crystal, system, method, remark, surface stress along the cell's 7.29 Å edge (positive if tensile) [N/m], surface stress perpendicular to the cell's 7.29 Å edge (positive if tensile) [N/m], magnitude of the shear surface stress along the cell's 7.29 Å edge [N/m]
a free-standing (111) film of 5 cation layers cut from cubic (Fm-3m) ZrO2, "at +1.5% biaxial strain, bare, held to its symmetry", r2SCAN+rVV10, not checked against measurements; keeps its phase only while its symmetry is held, 5.55, 5.54, 0.01